DFT results

Ir thermal ALD on Ir(111) with IrCl(CO)$_{3}$ as the precursor and SiH(CH$_{3}$)$_{3}$ as the co-reactant, doses: 10 Pa for 2 s then 100 Pa for 10 s, with 5 s purges by a mean-field microkinetic model on r2SCAN+rVV10//rev-vdW-DF2 (worse than guessing on published processes) (remark: this model missed its lab check; the model has no sink for the precursor's carbon, so any that stays limits growth; no growth of Ir, with solid C favoured; that may be false, as this functional puts deposition too far uphill; not yet steady) → net areal density of Ir atoms added per cycle at 100 °C 0.0090 atoms/nm²